Simulation summary

| crystal | symmetry | case | measured | theory | remark | result |
|---|---|---|---|---|---|---|
| zinc-blende gallium(III) phosphide | - | - | a = 5.45 Å (zincblende, 300 K) | PBEsol | - | cell length a 5.474 Å |
| isolated neutral Y–Sn diatomic system | - | collision: head-on, energy: CM frame, electronic state: lowest found | - | scalar-relativistic r²SCAN | not checked against measurements | minimum approach distance at an energy of 1 eV 2.133 Å; minimum approach distance at an energy of 3 eV 2.013 Å; minimum approach distance at an energy of 10 eV 1.789 Å; minimum approach distance at an energy of 30 eV 1.527 Å; minimum approach distance at an energy of 100 eV 1.213 Å; minimum approach distance at an energy of 300 eV 0.942 Å |
| indium(III) phosphide | F-43m | interstitial Na at the (110) antiphase boundary, laterally displaced from the ideal structure, net charge +1 e (e > 0) | - | r2SCAN | - | net atomic charge of Na from Bader analysis, lowest-energy site in the fault 0.80 e; distance between sodium and its closest atom at the energetically most favorable site in the fault 2.742 Å; Bader charge of Na far from the fault 0.80 e; dNN(Na) far from the fault 2.601 Å |
| amorphous Al2O3 with 7.2 OH per nm² | - | reaction O-H* + HBpin → O-B(pin)* + H2 (HBpin = pinacolborane), 1.11 nm² cell, gas at 10 Pa | - | transition-state theory on HSE06-D3(BJ)//r²SCAN+rVV10 | not checked against measurements; one patch of a glass that a learned potential made; other bonds change too; the slab has a lower form | common logarithm of k_des in s⁻¹ for the volatile product at 250 °C 12.9 |
| amorphous In-Zn oxide (In:Zn = 1:1) | - | In atom (neighbours O at 2.04, 2.16, 2.31 and 2.41 Å; nearest metal Zn at 3.22 Å; 1.83 Å from the defect) with the most spin in its sphere at an O vacancy (charge +1; the missing O was bonded to 1 In and 3 Zn; nearest metals In at 1.8 Å, Zn at 1.9 Å, Zn at 2.2 Å, Zn at 2.6 Å and Zn at 3.3 Å) | - | LAK on r²SCAN geometries | a learned potential made the glass; it may ionize in a larger cell; this form is never the stable one in HSE06 | atomic s spin population ρs in the PAW sphere 0.127 electrons; p spin population ρp inside the atom's PAW sphere 0.082 electrons; d spin density integrated over the atom's PAW sphere -0.002 electrons |
| gaseous Si(tBu)Cl3⁻ | - | doublet, anion of: (tert-butyl)trichlorosilane | - | ωB97X-D3(BJ) | - | least positive Hirshfeld spin population of any chlorine atom 0.05; maximum Hirshfeld net spin (α − β) at any one chlorine centre 0.18 |
| bilayer of WSSe (Se-W-S from the bottom) on MoSe2 midway between AbA BcB and AbA CaC stacking | - | stacking notation starts at the bottom, capitals mark anions, common in-plane lattice imposed on the layers | - | rev-vdW-DF2 | not checked against measurements | electrostatic potential jump from the vacuum below to the vacuum above -679.3 mV |
| a-SiO2 slab with 4.1 surface OH per nm² | - | reaction [C4H9O3P]H* + MoOCl4 → [C4H9O3P]MoOCl3* + HCl at a full inhibitor layer of butylphosphonic acid (bound by BuPO3H2 + OH* → PC4H10O3* + H2O; 3.4 per nm²), less one molecule per cell,, A = 1.45 nm² per cell | - | r²SCAN+rVV10 | not checked against measurements; a chelated product may be lower; one patch of a glass that a learned potential made; the slab has a lower form | overall energy change of reaction from isolated reactants to isolated products 0.79 eV |